Q: What does r2SCAN+rVV10 shifted to the HSE06 gap give for orthorhombic K3AsSe4 in Pnma, #62?
A: The calculated absorption onset relative to the band gap is 0.20 eV, the direct absorption edge (α = 10 μm⁻¹) is 2.63 eV, the direct optical absorption coefficient α at λ = 589 nm is 0.00 per μm and the ideal solar cell efficiency for a 0.5 μm thick absorber with direct absorption only is 12.8 %.

Task: estimate the r2SCAN+rVV10 shifted to the HSE06 gap result for RbCu2RhCl8 in P-3.
Answer: calculated absorption onset relative to the band gap 0.01 eV, direct absorption edge (α = 10 μm⁻¹) 1.88 eV, direct optical absorption coefficient α at λ = 589 nm 38 per μm and ideal solar cell efficiency for a 0.5 μm thick absorber with direct absorption only 25.5 %

Task: estimate the r2SCAN shifted to the HSE06 gap + SOC result for orthorhombic Cs3ScBi2 in Ibam, #72.
Answer: calculated absorption onset relative to the band gap 0.45 eV, direct absorption edge (α = 10 μm⁻¹) 1.62 eV, direct optical absorption coefficient α at λ = 589 nm 21 per μm and ideal solar cell efficiency for a 0.5 μm thick absorber with direct absorption only 17.6 %

Q: What does r2SCAN+U shifted to the HSE06 gap give for trigonal TlHgUBr6 in P-31c, #163?
A: The calculated absorption onset relative to the band gap is 0.02 eV, the direct absorption edge (α = 10 μm⁻¹) is 1.42 eV, the direct optical absorption coefficient α at λ = 589 nm is 9.1 per μm and the ideal solar cell efficiency for a 0.5 μm thick absorber with direct absorption only is 25.2 %.

Q: What does r2SCAN+U shifted to the HSE06 gap give for V(CO3)2 in P21/c?
A: The calculated absorption onset relative to the band gap is 0.20 eV, the direct absorption edge (α = 10 μm⁻¹) is 2.93 eV, the direct optical absorption coefficient α at λ = 589 nm is 0.00 per μm and the ideal solar cell efficiency for a 0.5 μm thick absorber with direct absorption only is 6.6 %.

Task: estimate the r2SCAN+rVV10 shifted to the HSE06 gap result for Bi2Cu2Al2S3Cl8 in P63/m.
Answer: calculated absorption onset relative to the band gap 0.34 eV, direct absorption edge (α = 10 μm⁻¹) 2.96 eV, direct optical absorption coefficient α at λ = 589 nm 0.00 per μm and ideal solar cell efficiency for a 0.5 μm thick absorber with direct absorption only 9.1 %

Task: estimate the r2SCAN+rVV10 shifted to the HSE06 gap result for trigonal ordered W0.5Mo0.5TeSe in P3m1, #156.
Answer: calculated absorption onset relative to the band gap 0.83 eV, direct absorption edge (α = 10 μm⁻¹) 1.62 eV, direct optical absorption coefficient α at λ = 589 nm 18 per μm and ideal solar cell efficiency for a 0.5 μm thick absorber with direct absorption only 11.0 %

Task: estimate the r2SCAN+rVV10 shifted to the HSE06 gap result for Sr5As3F in I4/mcm.
Answer: calculated absorption onset relative to the band gap 0.21 eV, direct absorption edge (α = 10 μm⁻¹) 2.26 eV, direct optical absorption coefficient α at λ = 589 nm 7.2 per μm and ideal solar cell efficiency for a 0.5 μm thick absorber with direct absorption only 27.2 %

Q: What does r2SCAN shifted to the HSE06 gap give for rhombohedral KCd2Zn2P3 in R-3m, #166?
A: The calculated absorption onset relative to the band gap is 0.07 eV, the direct absorption edge (α = 10 μm⁻¹) is 2.49 eV, the direct optical absorption coefficient α at λ = 589 nm is 3.5 per μm and the ideal solar cell efficiency for a 0.5 μm thick absorber with direct absorption only is 28.4 %.

Task: estimate the r2SCAN shifted to the HSE06 gap result for trigonal CsRbHgF6 in P3m1, #156.
Answer: calculated absorption onset relative to the band gap 0.04 eV, direct absorption edge (α = 10 μm⁻¹) 3.47 eV, direct optical absorption coefficient α at λ = 589 nm 0.00 per μm and ideal solar cell efficiency for a 0.5 μm thick absorber with direct absorption only 5.9 %

Q: What does r2SCAN shifted to the HSE06 gap give for orthorhombic Nd2CuScS5 in Cmc21, #36 (remark: 4f levels left out)?
A: The calculated absorption onset relative to the band gap is 0.50 eV, the direct absorption edge (α = 10 μm⁻¹) is 1.63 eV, the direct optical absorption coefficient α at λ = 589 nm is 8.4 per μm and the ideal solar cell efficiency for a 0.5 μm thick absorber with direct absorption only is 21.7 %.

Q: What does r2SCAN shifted to the HSE06 gap give for monoclinic K2Ru3O8 in C2/m, #12?
A: The calculated absorption onset relative to the band gap is 0.05 eV, the direct absorption edge (α = 10 μm⁻¹) is 1.47 eV, the direct optical absorption coefficient α at λ = 589 nm is 23 per μm and the ideal solar cell efficiency for a 0.5 μm thick absorber with direct absorption only is 30.9 %.

Task: estimate the r2SCAN shifted to the HSE06 gap result for orthorhombic Mg2ZnAs2 in Ibam, #72.
Answer: calculated absorption onset relative to the band gap 0.45 eV, direct absorption edge (α = 10 μm⁻¹) 2.25 eV, direct optical absorption coefficient α at λ = 589 nm 9.5 per μm and ideal solar cell efficiency for a 0.5 μm thick absorber with direct absorption only 3.8 %

Q: What does r2SCAN+U shifted to the HSE06 gap give for trigonal BiMnSbO6 in P-31c, #163?
A: The calculated absorption onset relative to the band gap is 0.32 eV, the direct absorption edge (α = 10 μm⁻¹) is 3.02 eV, the direct optical absorption coefficient α at λ = 589 nm is 0.00 per μm and the ideal solar cell efficiency for a 0.5 μm thick absorber with direct absorption only is 7.6 %.

Q: What does r2SCAN+U shifted to the HSE06 gap give for AgMo3O4(PO4)3 in P-1?
A: The calculated absorption onset relative to the band gap is 0.09 eV, the direct absorption edge (α = 10 μm⁻¹) is 3.84 eV, the direct optical absorption coefficient α at λ = 589 nm is 0.00 per μm and the ideal solar cell efficiency for a 0.5 μm thick absorber with direct absorption only is 13.2 %.

Task: estimate the r2SCAN+rVV10 shifted to the HSE06 gap result for rhombohedral CeNCl in R-3m, #166.
Answer: calculated absorption onset relative to the band gap 0.10 eV, direct absorption edge (α = 10 μm⁻¹) 2.34 eV, direct optical absorption coefficient α at λ = 589 nm 0.00 per μm and ideal solar cell efficiency for a 0.5 μm thick absorber with direct absorption only 15.8 %